Computed values

Formula & Space group & observed & Method & Result \\
\hline
trigonal Co$_4$Nb$_2$O$_9$ & P$\bar{3}$c1 & - & HSE & high-frequency dielectric constant ε$_∞$ 4.83; refractive index n 2.20; optical birefringence 0.089; reflectivity below the band gap 0.140; electronic polarisability 21.9 Å³ per formula unit \\
tetragonal ScIn(PO$_4$)$_2$ & I$\bar{4}$m2 & - & r²SCAN & high-frequency dielectric constant ε$_∞$ 3.40; ionic part of the relative permittivity 6.75; refractive index n 1.84; optical birefringence 0.101; reflectivity below the band gap 0.088; electronic polarisability 13.7 Å³ per formula unit \\
orthorhombic Al$_2$Te$_2$Se & Imm2 & - & HSE & high-frequency dielectric constant ε$_∞$ 6.35; refractive index n 2.52; optical birefringence 0.080; reflectivity below the band gap 0.187; electronic polarisability 22.8 Å³ per formula unit \\
KNdW2O8 & C2/m & KNdW2O8 (C2/c): refractive index 1.857 (at 589 nm) & r²SCAN & high-frequency dielectric constant ε$_∞$ 3.85; ionic part of the relative permittivity 8.31; refractive index n 1.96; optical birefringence 0.071; reflectivity below the band gap 0.106; electronic polarisability 19.5 Å³ per formula unit \\
orthorhombic CaMo$_2$O$_4$ & Pnma & - & r2SCAN+U and HSE06 & high-frequency dielectric constant ε$_∞$ 5.52; ionic part of the relative permittivity 6.90; refractive index n 2.35; optical birefringence 0.320; reflectivity below the band gap 0.162; electronic polarisability 12.0 Å³ per formula unit \\
Li8N2Te & I41md & - & r²SCAN & high-frequency dielectric constant ε$_∞$ 5.48; ionic part of the relative permittivity 9.60; refractive index n 2.34; optical birefringence 0.006; reflectivity below the band gap 0.161; electronic polarisability 18.7 Å³ per formula unit \\
monoclinic Sr$_5$W$_3$O$_{14}$ & Cc & - & HSE & high-frequency dielectric constant ε$_∞$ 3.88; refractive index n 1.97; optical birefringence 0.015; reflectivity below the band gap 0.107; electronic polarisability 36.9 Å³ per formula unit \\
monoclinic InAl$_2$N$_3$ & Cc & - & HSE & high-frequency dielectric constant ε$_∞$ 4.93; refractive index n 2.22; optical birefringence 0.024; reflectivity below the band gap 0.144; electronic polarisability 9.67 Å³ per formula unit \\
monoclinic Ba$_2$CuF$_7$ & C2/c & - & r²SCAN & high-frequency dielectric constant ε$_∞$ 2.79; ionic part of the relative permittivity 8.97; refractive index n 1.67; optical birefringence 0.230; reflectivity below the band gap 0.063; electronic polarisability 14.1 Å³ per formula unit \\
hexagonal Dy$_3$WO$_6$(BO$_3$) & P6$_3$ & - & r²SCAN & high-frequency dielectric constant ε$_∞$ 4.12; ionic part of the relative permittivity 10.7; refractive index n 2.03; optical birefringence 0.029; reflectivity below the band gap 0.116; electronic polarisability 20.0 Å³ per formula unit \\
rhombohedral CaMgTe$_2$ & R$\bar{3}$m & - & HSE & high-frequency dielectric constant ε$_∞$ 6.59; refractive index n 2.57; optical birefringence 0.006; reflectivity below the band gap 0.193; electronic polarisability 18.0 Å³ per formula unit \\
tetragonal CuGa$_2$AsSe$_2$ & I$\bar{4}$m2 & - & HSE & high-frequency dielectric constant ε$_∞$ 8.87; refractive index n 2.98; optical birefringence 0.011; reflectivity below the band gap 0.247; electronic polarisability 23.0 Å³ per formula unit \\